DFT results

Crystal; Space group; Case; Functional; Remark; Solute-vacancy binding energy (positive if they attract) [eV]
ScAl; #221; vacancy-assisted Sn migration, initial configuration Sn on Sc site plus V(Sc), ground-state pair has Sn shifted to the Al site; RPBE on r²SCAN geometries; "not checked against measurements; may not be converged with the cell's size; the host rearranges differently round the pair and the lone vacancy"; 0.52
HfN; Fm-3m; In migration by the vacancy mechanism, on Hf's site, paired with a vacancy of Hf; RPBE on r²SCAN geometries; not checked against measurements; 0.14
Ti5Si3; P63/mcm; V migration by the vacancy mechanism, on Ti's site, paired with a vacancy of Ti; RPBE on r²SCAN geometries; not checked against measurements; 0.02
MoP; #187; vacancy-assisted Be migration, on the P sublattice, in a pair with one P vacancy; PBEsol on r²SCAN geometries; not checked against measurements; -0.08
Ni₂Si; #62; vacancy-assisted Ti migration, Ni-site species + V_Ni pair, cell setting with b < a < c; optB86b-vdW on r²SCAN geometries; not checked against measurements; 0.24
W₂C; #162; vacancy-assisted Pt migration, on the W sublattice, in a pair with one W vacancy; DFT-r2SCAN; not checked against measurements; 0.31
Mo₃Si; #223; vacancy-assisted K migration, on the Mo sublattice, in a pair with one Mo vacancy; optB86b-vdW on r²SCAN geometries; not checked against measurements; 2.15